{"formula": "oxygen vacancy near the interface of nitridation-treated SiO2 on the polar surfaces of 4H-SiC", "case": "3.9 Å inside amorphous SiO2 from interface 1 between nitrided SiO2 and the (0001) Si face of 4H-SiC, 2-fold Si-coordinated site", "xc": "HSE06 hybrid DFT", "remark": "one site in one model", "total spin magnetic moment (q = +2) [μB]": 0.00, "shortest Si-Si distance across the vacancy in charge state +2 [Å]": 4.10}
{"formula": "amorphous phase of InGaZnO4 (270 K/ps quench)", "case": "Ga atom (bonded to 4 O; 3.41 Å from the defect) at an O vacancy (charge 0; the missing O was bonded to 1 In, 1 Ga and 2 Zn; nearest metals Ga at 1.7 Å, In at 1.8 Å, Zn at 2.5 Å, Zn at 2.6 Å and Ga at 3.4 Å)", "xc": "r2SCAN meta-GGA", "remark": "such values missed their lab check; a learned potential made the glass", "⁷¹Ga C_Q [MHz]": -9.8, "quadrupolar asymmetry parameter ηQ": 0.76}
{"formula": "gaseous (tert-butylimido)tris(ethylmethylamido)tantalum (Ta(NtBu)(NEtMe)3)", "case": "C atom (bonded to 3 H and C; C-C 1.52 Å; one of 3 alike), isolated molecule", "xc": "r²SCAN on r²SCAN+rVV10 geometries", "Bader atomic charge q(C) in the electronic ground state [e]": 0.02, "Bader charge of C with the core hole (hole charge included) [e]": -1.09, "range of initial-state C 1s core-level shifts among like atoms (max − min) [eV]": 0.09}
{"formula": "quartz (silicon(IV) oxide)", "sg": "#154", "case": "vacancy on the oxygen sublattice adjacent to substitutional magnesium on the silicon site, charge -1, spin 1/2, about C1 symmetry, nucleus: O with 2 Si at 1.61 to 1.62 Å, 1.62 Å from the atom with the most spin", "xc": "r²SCAN on HSE06 geometries", "electric quadrupole interaction constant eQV_zz/h of O-17 [MHz]": -4.92, "Voronoi spin population of the atom [electrons]": 0.075}
{"formula": "electron-induced loss of a singly charged hydrogen cation from gas-phase AsHF leaving neutral AsF and 2 free electrons", "xc": "ωB97M-V//ωB97X-D3(BJ)", "remark": "not checked against measurements", "thermodynamic threshold energy at 0 K [eV]": 16.24}
{"formula": "gaseous TaBr2", "case": "name: tantalum dibromide", "xc": "PBE0-D3(BJ)//ωB97X-D3(BJ)", "remark": "not checked against measurements; a ground state's spin is unsure", "ionization energy without geometry relaxation [eV]": 7.91, "AIE [eV]": 7.58, "vertical electron affinity (VEA) [eV]": 1.37, "adiabatic electron affinity [eV]": 1.52, "vertical detachment energy of the anion [eV]": 1.58}
{"formula": "tetragonal rutile tin(IV) oxide", "case": "substitutional carbon on the tin site, growth conditions chosen to minimise the dopant's formation energy, chemical potentials of -1.89 eV (C) and -3.41 eV (Sn) referenced to the elements", "xc": "r²SCAN with HSE06 band edges", "remark": "not checked against measurements", "ΔEf(q = +1) with the Fermi energy at the VBM [eV]": 2.94, "ΔEf(q = 0) with the Fermi energy at the VBM [eV]": 4.25, "formation energy (EF = Eg/2) [eV]": 4.25}
{"formula": "gas-phase ion-pair formation e⁻ + GaMe(OMe) → Ga(OMe)⁺ + CH3⁻ + e⁻", "xc": "r²SCAN-D4//ωB97X-D3(BJ)", "remark": "not checked against measurements", "thermodynamic threshold energy at 0 K [eV]": 9.99}